We ran RPBE on rescaled rev-vdW-DF2 geometries on the C_Mo defect 1.5 Å beneath the Si-terminated (110) surface of Mo3Si (off-site relaxation of C) (remark: the same calculation in rev-vdW-DF2 missed its lab check on pure metals) and found that its substitution energy (C taken from gaseous CH4 minus 2 H2, Mo returned to solid Mo) is 4.07 eV and its segregation energy (from the like site 4.1 Å deep, negative if this site is favored) is -0.40 eV.
When an isolated pair of neutral B and La atoms (lowest electronic state found, relative to the separate atoms) is calculated with scalar-relativistic LDA (remark: not checked against measurements), the interaction energy (0.15 Å apart) is 9249.0 eV, the interaction energy (0.2 Å apart) is 5336.1 eV, the interaction energy (0.25 Å apart) is 3298.2 eV, the interaction energy (0.3 Å apart) is 2167.0 eV, the interaction energy (0.35 Å apart) is 1503.0 eV and the interaction energy (0.4 Å apart) is 1083.5 eV.
When the reaction TiCl4 → TiCl3* + Cl* on clean Co(0001) (surface cell area 0.84 nm²) is calculated with RPBE//r²SCAN+rVV10 (remark: not checked against measurements), the reaction energy (from the separated reactants to the adsorbed products) is -0.52 eV.
We ran r²SCAN on B substituting for Al next to an interstitial H atom (B_Al–H_i) in w-aluminium nitride (charge +1, Cs symmetry, atom: the defect's H, with 1 N as neighbours) and found that its single-atom (Einstein) wavenumber (stiffest axis, with all other atoms held) is 3427 cm-1, its single-atom (Einstein) wavenumber (middle axis, with all other atoms held) is 669 cm-1 and its single-atom (Einstein) wavenumber (softest axis, with all other atoms held) is 598 cm-1.
When an O atom (bonded to 1 Ga and 2 Zn; 2.86 Å from the defect) at an O vacancy holding two H (charge +2; as one H on metal and a hydroxyl; the missing O was bonded to 3 In and 1 Zn; nearest metals Zn at 1.7 Å, In at 2.2 Å, In at 2.3 Å, In at 2.5 Å and Zn at 3.0 Å) in glassy InGaZnO4 is calculated with LAK on r²SCAN geometries (remark: such values missed their lab check; a learned potential made the glass), the quadrupole coupling C_Q of ¹⁷O is 3.25 MHz.
We ran ωB97X-D3(BJ) on gas-phase ligand exchange between TaBr5 and BH3 to form TaHBr4 and BH2Br and found that its reaction entropy at 298 K and 1 bar is 29.3 J/(mol K) and its zero-point contribution to the reaction enthalpy is 3.7 kJ/mol.
When the gas-phase ion-pair formation e⁻ + RuCpH(CO)2 → RuCp(CO)2⁺ + H⁻ + e⁻ is calculated with r²SCAN-D4//ωB97X-D3(BJ) (remark: not checked against measurements), the thermochemical threshold energy at 0 K is 9.50 eV.
When gaseous NbI4 (at 10 Pa with 100 Pa N2 as the bath gas) is calculated with unimolecular rate theory on ωB97M(2)//PBE0-D3(BJ) (remark: the same calculation in ωB97M-V missed its lab check on main-group rates), the log10 of an upper bound on the total one-step unimolecular decomposition rate in s⁻¹ (100 °C) is -22.0, the log10 of an upper bound on the total one-step unimolecular decomposition rate in s⁻¹ (200 °C) is -14.3, the log10 of an upper bound on the total one-step unimolecular decomposition rate in s⁻¹ (300 °C) is -9.5, the log10 of an upper bound on the total one-step unimolecular decomposition rate in s⁻¹ (400 °C) is -6.2 and the temperature at which an upper bound on the total one-step unimolecular decomposition rate reaches 0.01 s⁻¹ is 605 °C.
We ran GGA-PBEsol on the Al vacancy on Al/Ti-terminated Cmmm Al2Ti(010) (unreconstructed, most stable termination, a < b) (remark: not checked against measurements) and found that its effective formation energy (against the bulk, stoichiometric crystal at 300 °C) is 1.62 eV.
When Ag substituting for N in tetragonal Ti2CN [I41/amd] (an ordered alloy) is calculated with r²SCAN (remark: not checked against measurements), the solution energy (against bulk Ag and N2) is 8.05 eV.
We ran rev-vdW-DF2 on bond cleavage in Mo(NH2)I* yielding Mo(NH2)* and I* on the Mo/N-terminated (001) facet of β-phase Mo2N and found that its Mo-I distance in the transition state (breaking bond) is 3.69 Å, its magnitude of the transition state's imaginary frequency (rigid slab) is 19 cm-1, its net Bader charge on the adsorbate in the transition state is -0.54 e and its zero-point correction to the forward barrier is -0.01 eV.
When the gas-phase ion-pair formation e⁻ + Ge(NMe2)2 → Ge(NMe2)⁺ + NMe2⁻ + e⁻ is calculated with PBE0-D3(BJ)//ωB97X-D3(BJ) (remark: not checked against measurements), the thermochemical threshold energy at 0 K is 8.87 eV.
When gaseous LaOF⁻ (doublet, anion of: fluorooxolanthanum) is calculated with ωB97X-D3(BJ) (remark: the ion may have a lower form), the zero-point energy is 0.082 eV.
When layered hexagonal (held flat) Al0.67Sc0.33N with Zn on 4.17% of the cation sites and Ti on 4.17% of the cation sites (stress-free, one quasi-random Al28Sc16Ti2Zn2N48 cell) is calculated with GGA-PBEsol (remark: not checked against measurements), the lattice constant a is 3.445 Å and the lattice constant c is 4.289 Å.
When Zr on Ga's site in beta-Ga2O3 [C2/m] (in its lowest form at each charge) is calculated with HSE (remark: not checked against measurements), the lowest principal value of the elastic dipole (positive if it expands the crystal) (charge +1, Fermi level at the valence band top) is 8.2 eV, the middle principal value of the elastic dipole (positive if it expands the crystal) (charge +1, Fermi level at the valence band top) is 9.5 eV and the highest principal value of the elastic dipole (positive if it expands the crystal) (charge +1, Fermi level at the valence band top) is 10.9 eV.
When an O atom (bonded to 1 Ga and 3 Zn; 3.11 Å from the defect) at an O vacancy holding one H (charge +1; as H on metal; the missing O was bonded to 4 Zn; nearest metals Zn at 1.7 Å, Zn at 2.1 Å, Zn at 2.7 Å, Zn at 2.7 Å and Ga at 3.2 Å) in a-Ga-Zn-O (cation ratio Ga:Zn = 1:5) is calculated with r²SCAN (remark: not checked against measurements; a learned potential made the glass; without the cell's charged background, about 0.2 eV higher per unit of positive charge; with the core hole its sign may differ), the initial-state O 1s binding-energy shift (relative to its element's mean in the defect-free film) is 0.46 eV and the initial-state O 1s binding-energy shift (relative to the same atom without the defect) is 0.01 eV.